Task: estimate the r²SCAN+rVV10 result for barium-doped HfO2 in the polar Pca2_1 phase, Ba on 3.12% of cation sites with compensating V_O on 1.56% of O sites (+2% biaxial strain relative to the polar phase's (111) plane, lowest-energy orientation for this phase, one Hf31BaO63 SQS cell).
Answer: mean atomic charge of Ba from Bader analysis 1.53 e, mean atomic charge of Hf from Bader analysis 2.73 e and mean atomic charge of O from Bader analysis -1.37 e

Task: estimate the r²SCAN+rVV10 result for Ba-doped monoclinic HfO2 (P21/c) with Ba on 6.25% of cation sites and charge-compensating vacancies on 3.12% of O sites (fully relaxed Hf30Ba2O62 supercell, one special quasi-random structure).
Answer: mean atomic charge of Ba from Bader analysis 1.54 e, mean atomic charge of Hf from Bader analysis 2.71 e and mean atomic charge of O from Bader analysis -1.36 e

Task: estimate the r²SCAN+rVV10 result for tetragonal P42/nmc ZrO2 with Ba substituting 3.12% of the cation sites and charge-compensating vacancies on 1.56% of the O sites (+3% biaxial strain relative to the polar phase's (111) plane, lowest-energy orientation for this phase, one Zr31BaO63 SQS cell) (remark: the tetragonal cell is distorted, and is tetragonal only on average).
Answer: mean atomic charge of Ba from Bader analysis 1.55 e, mean atomic charge of Zr from Bader analysis 2.69 e and mean atomic charge of O from Bader analysis -1.35 e